Relaxed structures from a DFT study of these cases:
- a Ge vacancy with added 3 H near the interface of pseudomorphic Si0.5Ge0.5 on Si(001)
- a Ge vacancy near the interface of pseudomorphic Si0.5Ge0.5 on Si(001)

They can include metastable forms and reference structures, such as a clean host or a free molecule. Learned potentials proposed many of the starting structures, and made any amorphous part.

A periodic cell (Ge59H3Si180, net moment 1 μB), relaxed in HSE06:
242
Lattice="12.174 0 0 0 12.174 0 0 0 33.1968" pbc="T T T"
Ge 7.909 0.592 0.689
Si 11.591 1.813 0.674
Si 3.044 3.017 0.73
Si 6.672 4.261 0.666
Ge 10.344 5.466 0.665
Ge 1.833 6.665 0.713
Si 5.464 7.964 0.683
Ge 9.117 9.158 0.699
Ge 0.628 10.306 0.699
Si 4.269 11.569 0.724
Ge 6.073 6.106 2.045
Ge 0.026 0.015 2.111
Si 3.653 1.203 2.108
Ge 7.249 2.449 2.105
Ge 10.997 3.623 2.098
Si 2.412 4.81 2.109
Ge 9.787 7.313 2.127
Si 1.229 8.491 2.122
Si 4.895 9.76 2.091
Si 8.481 10.956 2.122
Si 1.867 0.609 3.511
Si 5.444 1.784 3.511
Ge 9.126 3.036 3.52
Si 0.627 4.252 3.518
Ge 4.229 5.471 3.492
Ge 7.896 6.721 3.52
Si 11.639 7.872 3.514
Ge 3.06 9.146 3.502
Si 6.685 10.354 3.503
Ge 10.317 11.549 3.507
Ge 1.225 2.421 4.94
Ge 4.862 3.614 4.933
Si 0.025 6.059 4.884
Si 3.649 7.302 4.894
Si 7.282 8.553 4.888
Ge 10.994 9.69 4.903
Si 2.471 10.999 4.899
Si 6.085 12.163 4.886
Ge 9.723 1.204 4.99
Ge 8.496 4.868 4.963
Si 7.845 0.607 6.32
Si 6.682 4.212 6.347
Ge 10.397 5.47 6.345
Ge 1.847 6.658 6.303
Ge 5.474 7.897 6.288
Ge 9.12 9.068 6.313
Ge 0.648 10.413 6.327
Si 4.278 11.586 6.263
Si 11.577 1.806 6.372
Si 3.041 3.051 6.356
Ge 3.675 1.205 7.722
Si 7.257 2.406 7.704
Si 10.995 3.616 7.72
Si 2.471 4.848 7.734
Ge 1.205 8.517 7.734
Ge 4.853 9.773 7.699
Ge 8.543 10.967 7.703
Si 0.009 0.028 7.779
Ge 6.084 6.043 7.751
Si 9.723 7.266 7.763
Si 1.843 0.604 9.128
Si 5.487 1.861 9.141
Ge 9.124 3.001 9.059
Ge 0.642 4.234 9.139
Si 4.245 5.438 9.147
Si 7.926 6.677 9.127
Si 10.373 11.512 9.114
Ge 11.532 7.889 9.188
Ge 3.034 9.149 9.178
Ge 6.704 10.358 9.151
Ge 9.72 1.143 10.504
Si 1.304 2.4 10.52
Si 4.833 3.637 10.53
Ge 8.529 4.845 10.523
Si 2.4 11 10.532
Ge 6.109 0.058 10.574
Si 0.047 6.053 10.568
Ge 3.666 7.261 10.578
Ge 7.322 8.483 10.568
Si 10.915 9.742 10.557
Ge 11.613 1.789 11.845
Ge 10.394 5.437 11.949
Ge 0.572 10.406 11.94
Ge 4.211 11.607 11.949
Si 7.939 0.609 12.006
Si 3.051 3.053 11.953
Ge 6.664 4.215 11.952
Si 1.825 6.652 11.967
Si 5.495 7.881 11.97
Si 9.135 9.155 11.967
H 11.152 3.129 12.459
Ge 1.213 8.509 13.335
Ge 4.886 9.729 13.338
Si 12.13 0.04 13.389
Si 3.628 1.262 13.351
Si 7.291 2.404 13.376
Si 2.471 4.871 13.359
Ge 6.075 6.079 13.414
Ge 9.715 7.295 13.38
Si 8.56 10.967 13.356
H 10.092 3.507 13.989
H 11.742 4.006 13.993
Ge 1.811 0.636 14.746
Ge 5.452 1.827 14.782
Si 8.976 3.061 14.847
Si 0.736 4.338 14.827
Si 4.235 5.464 14.799
Si 7.912 6.667 14.803
Ge 11.548 7.961 14.811
Ge 3.061 9.085 14.794
Ge 6.731 10.385 14.772
Si 10.341 11.577 14.758
Si 6.077 0.008 16.202
Ge 9.709 1.225 16.175
Ge 1.227 2.478 16.214
Si 4.861 3.678 16.186
Si 8.478 4.883 16.213
Ge 0.026 6.107 16.231
Si 3.655 7.258 16.202
Ge 7.315 8.503 16.196
Si 10.94 9.805 16.188
Ge 2.434 10.963 16.199
Si 7.878 0.605 17.58
Si 11.546 1.847 17.582
Si 3.082 3.063 17.591
Si 6.666 4.283 17.571
Si 10.319 5.465 17.568
Si 1.858 6.721 17.613
Si 5.453 7.901 17.574
Si 9.154 9.154 17.574
Si 0.576 10.366 17.576
Si 4.281 11.578 17.581
Si 12.163 0.02 18.933
Si 3.665 1.227 18.94
Si 7.289 2.448 18.924
Si 10.938 3.661 18.943
Si 6.072 6.095 18.946
Si 9.745 7.311 18.921
Si 1.214 8.548 18.94
Si 4.863 9.739 18.929
Si 8.51 10.962 18.936
Si 2.446 4.879 18.952
Si 1.824 0.621 20.285
Si 5.48 1.836 20.302
Si 9.114 3.048 20.293
Si 0.604 4.268 20.29
Si 4.26 5.487 20.315
Si 7.914 6.708 20.283
Si 11.565 7.913 20.291
Si 3.038 9.152 20.297
Si 6.689 10.344 20.292
Si 10.338 11.578 20.291
Si 6.086 0.002 21.649
Si 1.213 2.442 21.648
Si 8.516 4.88 21.647
Si 10.95 9.745 21.643
Si 9.729 1.224 21.653
Si 4.87 3.658 21.664
Si 0 6.092 21.652
Si 3.645 7.32 21.656
Si 7.302 8.524 21.653
Si 2.431 10.974 21.653
Si 7.909 0.609 23.012
Si 11.56 1.832 23.006
Si 3.038 3.049 23.01
Si 6.697 4.269 23.014
Si 10.345 5.482 23.006
Si 1.822 6.703 23.012
Si 5.476 7.919 23.011
Si 9.129 9.134 23.008
Si 0.602 10.355 23.004
Si 4.259 11.575 23.009
Si 12.167 0.006 24.365
Si 3.649 1.225 24.367
Si 7.305 2.438 24.367
Si 10.954 3.657 24.366
Si 2.432 4.875 24.367
Si 6.084 6.093 24.37
Si 9.738 7.308 24.366
Si 1.21 8.53 24.366
Si 4.867 9.746 24.365
Si 8.52 10.958 24.369
Si 1.822 0.614 25.721
Si 5.477 1.83 25.723
Si 9.131 3.043 25.726
Si 0.605 4.268 25.724
Si 4.258 5.479 25.725
Si 7.913 6.697 25.726
Si 11.561 7.918 25.727
Si 3.04 9.135 25.72
Si 6.692 10.349 25.724
Si 10.344 11.568 25.727
Si 6.084 0.002 27.079
Si 9.739 1.219 27.087
Si 1.216 2.441 27.08
Si 4.87 3.653 27.083
Si 8.521 4.868 27.084
Si 12.171 6.092 27.085
Si 3.646 7.306 27.077
Si 7.302 8.522 27.082
Si 10.952 9.743 27.086
Si 2.433 10.962 27.076
Si 7.908 0.608 28.439
Si 11.569 1.828 28.441
Si 3.044 3.046 28.439
Si 6.696 4.256 28.443
Si 10.346 5.477 28.443
Si 1.825 6.7 28.442
Si 5.473 7.906 28.433
Si 9.124 9.133 28.443
Si 0.611 10.353 28.435
Si 4.258 11.566 28.435
Si 0.013 0.004 29.798
Si 3.65 1.217 29.795
Si 7.299 2.427 29.805
Si 10.96 3.65 29.801
Si 2.439 4.873 29.798
Si 6.079 6.081 29.796
Si 9.729 7.302 29.798
Si 1.218 8.531 29.796
Si 4.867 9.734 29.784
Si 8.518 10.961 29.801
Si 11.561 7.916 31.141
Si 6.683 10.347 31.148
Si 10.356 11.571 31.145
Si 1.838 0.603 31.168
Si 5.465 1.825 31.163
Si 9.132 3.034 31.154
Si 0.621 4.251 31.154
Si 4.26 5.477 31.168
Si 7.898 6.693 31.155
Si 3.05 9.132 31.153
Si 9.769 1.218 32.515
Si 1.238 2.431 32.529
Si 4.844 3.643 32.533
Si 8.485 4.851 32.498
Si 0.006 6.088 32.48
Si 3.669 7.316 32.516
Si 7.278 8.521 32.506
Si 10.957 9.744 32.492
Si 2.475 10.955 32.525
Si 6.056 12.161 32.509

A periodic cell (Ge59H3Si180, charge -1), relaxed in HSE06:
242
Lattice="12.174 0 0 0 12.174 0 0 0 33.1968" pbc="T T T"
Ge 7.906 0.599 0.692
Si 11.589 1.821 0.675
Si 3.043 3.025 0.731
Si 6.67 4.268 0.669
Ge 10.342 5.473 0.668
Ge 1.832 6.671 0.716
Si 5.463 7.97 0.686
Ge 9.115 9.164 0.701
Ge 0.626 10.313 0.701
Si 4.266 11.575 0.725
Ge 6.071 6.112 2.049
Ge 0.023 0.024 2.113
Si 3.652 1.211 2.109
Ge 7.247 2.457 2.11
Ge 10.995 3.629 2.102
Si 2.411 4.817 2.112
Ge 9.784 7.319 2.132
Si 1.226 8.498 2.124
Si 4.892 9.767 2.094
Si 8.479 10.963 2.124
Si 1.865 0.621 3.512
Si 5.44 1.794 3.517
Ge 9.124 3.046 3.526
Si 0.625 4.261 3.522
Ge 4.226 5.478 3.499
Ge 7.894 6.728 3.526
Si 11.637 7.879 3.519
Ge 3.056 9.153 3.506
Si 6.682 10.364 3.505
Ge 10.315 11.558 3.51
Si 6.085 -0.001 4.891
Ge 1.222 2.43 4.945
Ge 4.859 3.622 4.944
Si 0.022 6.066 4.891
Si 3.643 7.31 4.899
Si 7.278 8.563 4.89
Ge 10.992 9.7 4.906
Si 2.468 11.012 4.898
Ge 9.722 1.213 4.995
Ge 8.496 4.877 4.972
Si 7.843 0.621 6.329
Ge 1.843 6.666 6.313
Ge 5.47 7.903 6.291
Ge 9.116 9.078 6.314
Ge 0.649 10.423 6.329
Si 4.274 11.596 6.263
Si 11.574 1.82 6.378
Si 3.034 3.063 6.367
Si 6.68 4.222 6.356
Ge 10.396 5.479 6.357
Ge 3.673 1.213 7.726
Si 7.268 2.423 7.72
Si 10.992 3.624 7.734
Ge 1.191 8.527 7.739
Ge 4.848 9.782 7.699
Ge 8.541 10.977 7.706
Si 0.006 0.039 7.779
Si 2.453 4.855 7.752
Ge 6.085 6.055 7.759
Si 9.717 7.283 7.767
Si 1.84 0.613 9.132
Si 5.487 1.874 9.143
Ge 9.119 3.046 9.091
Si 4.241 5.445 9.148
Si 7.927 6.675 9.135
Si 10.371 11.529 9.118
Ge 0.619 4.266 9.171
Ge 11.53 7.885 9.195
Ge 3.03 9.151 9.178
Ge 6.699 10.367 9.151
Ge 9.727 1.164 10.506
Si 1.293 2.406 10.525
Si 4.841 3.65 10.536
Si 10.906 9.75 10.549
Si 2.396 11.002 10.532
Ge 6.111 0.07 10.574
Ge 8.616 4.916 10.57
Si 12.116 6.057 10.612
Ge 3.651 7.261 10.585
Ge 7.321 8.494 10.563
Ge 11.628 1.749 11.87
Si 3.052 3.052 11.947
Ge 6.697 4.243 11.923
Si 1.79 6.632 11.941
Ge 0.575 10.372 11.939
Ge 4.211 11.609 11.945
Si 7.942 0.63 12.005
Si 5.493 7.881 11.964
Si 9.129 9.175 11.969
Ge 10.472 5.217 12.148
H 11.172 3.077 12.506
Si 3.631 1.263 13.348
Si 2.458 4.866 13.348
Ge 9.721 7.271 13.285
Ge 1.209 8.478 13.333
Ge 4.885 9.729 13.333
Si 8.556 10.985 13.346
Si 7.299 2.431 13.363
Ge 6.08 6.079 13.41
Si 12.142 12.171 13.387
H 10.133 3.439 14.023
H 11.755 3.905 14.03
Ge 1.815 0.626 14.743
Ge 5.461 1.832 14.769
Si 0.744 4.307 14.834
Si 4.23 5.462 14.783
Si 7.94 6.682 14.767
Ge 11.511 7.948 14.778
Ge 3.058 9.076 14.784
Ge 6.733 10.385 14.764
Si 10.342 11.566 14.757
Si 8.986 3.039 14.856
Si 6.079 0.008 16.193
Ge 9.705 1.206 16.184
Ge 1.246 2.463 16.227
Si 4.861 3.678 16.176
Si 8.487 4.89 16.187
Ge 0.015 6.1 16.203
Si 3.655 7.253 16.194
Ge 7.319 8.494 16.181
Si 10.941 9.788 16.177
Ge 2.438 10.953 16.194
Si 7.876 0.591 17.584
Si 11.55 1.838 17.579
Si 3.096 3.053 17.596
Si 6.675 4.284 17.552
Si 10.32 5.459 17.556
Si 1.849 6.713 17.593
Si 5.457 7.897 17.562
Si 9.153 9.147 17.566
Si 0.574 10.359 17.567
Si 4.284 11.573 17.575
Si 12.165 0.011 18.929
Si 3.674 1.219 18.942
Si 7.291 2.447 18.913
Si 10.94 3.656 18.934
Si 2.445 4.876 18.941
Si 6.075 6.09 18.935
Si 9.746 7.304 18.912
Si 1.213 8.539 18.929
Si 4.866 9.732 18.921
Si 8.509 10.949 18.937
Si 1.826 0.616 20.281
Si 5.488 1.833 20.3
Si 9.115 3.045 20.286
Si 0.605 4.264 20.282
Si 4.261 5.485 20.304
Si 7.915 6.703 20.276
Si 11.565 7.909 20.283
Si 3.038 9.146 20.287
Si 6.688 10.335 20.292
Si 10.339 11.572 20.287
Si 9.73 1.221 21.647
Si 1.214 2.439 21.642
Si 8.517 4.876 21.641
Si 0 6.088 21.646
Si 3.647 7.317 21.648
Si 10.952 9.74 21.639
Si 2.432 10.968 21.647
Si 6.09 12.172 21.647
Si 4.87 3.657 21.657
Si 7.303 8.516 21.65
Si 7.911 0.606 23.009
Si 11.56 1.83 23
Si 3.038 3.048 23.005
Si 6.697 4.267 23.009
Si 10.345 5.48 23.001
Si 1.823 6.701 23.006
Si 5.475 7.915 23.007
Si 9.13 9.131 23.004
Si 0.603 10.352 23
Si 4.26 11.572 23.004
Si 12.168 0.004 24.36
Si 3.649 1.223 24.362
Si 7.304 2.437 24.363
Si 10.954 3.656 24.362
Si 2.432 4.874 24.363
Si 6.084 6.09 24.368
Si 9.738 7.305 24.363
Si 1.212 8.527 24.362
Si 4.868 9.744 24.361
Si 8.521 10.955 24.366
Si 1.822 0.615 25.718
Si 5.476 1.83 25.719
Si 9.131 3.043 25.723
Si 0.605 4.268 25.721
Si 4.258 5.478 25.723
Si 7.913 6.697 25.723
Si 11.562 7.918 25.724
Si 3.04 9.135 25.717
Si 6.693 10.348 25.721
Si 10.345 11.568 25.724
Si 6.084 0.002 27.076
Si 9.738 1.219 27.085
Si 1.216 2.442 27.078
Si 4.87 3.652 27.081
Si 8.521 4.868 27.082
Si 12.171 6.093 27.083
Si 3.646 7.307 27.075
Si 7.302 8.522 27.08
Si 10.953 9.743 27.084
Si 2.433 10.962 27.073
Si 7.907 0.61 28.438
Si 11.568 1.83 28.439
Si 3.043 3.048 28.438
Si 6.695 4.257 28.442
Si 10.345 5.479 28.441
Si 1.825 6.703 28.44
Si 5.473 7.909 28.432
Si 9.124 9.135 28.442
Si 0.611 10.355 28.434
Si 4.257 11.568 28.433
Si 0.011 0.006 29.798
Si 3.648 1.22 29.795
Si 7.298 2.429 29.805
Si 10.959 3.653 29.8
Si 2.439 4.876 29.797
Si 6.078 6.084 29.795
Si 9.728 7.305 29.797
Si 1.218 8.534 29.796
Si 4.866 9.736 29.783
Si 8.517 10.964 29.8
Si 11.56 7.92 31.142
Si 6.682 10.35 31.148
Si 10.355 11.575 31.145
Si 1.836 0.608 31.168
Si 5.463 1.829 31.163
Si 9.13 3.038 31.154
Si 0.62 4.256 31.154
Si 4.259 5.481 31.168
Si 7.897 6.697 31.155
Si 3.049 9.136 31.154
Si 9.767 1.223 32.516
Si 1.236 2.437 32.53
Si 4.844 3.649 32.534
Si 8.484 4.855 32.5
Si 0.005 6.093 32.482
Si 3.668 7.321 32.518
Si 7.276 8.525 32.508
Si 10.955 9.748 32.492
Si 2.473 10.959 32.526
Si 6.054 12.166 32.51
